When TlPbLuF6 (P-6) is calculated with hybrid DFT (HSE06), the calculated band-gap energy is 3.89 eV.